Simulation summary

1. amorphous SiO2 with 4.1 OH per nm², reaction O-H* + SiH3(NSi2H6) → O-SiH3* + disilazane (first ligand exchange), 1.45 nm² cell: r²SCAN+rVV10 (remark: one patch of a glass that a learned potential made) Bader charge on the reacting Si atom in the transition state 2.89 e, Bader charge on the reacting N atom in the transition state -2.12 e